Calculated properties

InAlP2 (P-4m2) with C replacing 3.12% of the P atoms, i.e. 6.8×10²⁰ C atoms per cm³, ordered-alloy model without spin-orbit coupling, periodic arrangement of neutral dopant atoms, undoped bulk r2SCAN cell dimensions; HSE06 on r2SCAN geometries (remark: this method missed its lab check); m_opt (pristine host, rigid-band model, equal hole density) 0.637 m0; unscreened intraband plasma energy ħω_p of the dopant-free host with the Fermi level rigidly shifted to the same hole density 1.21 eV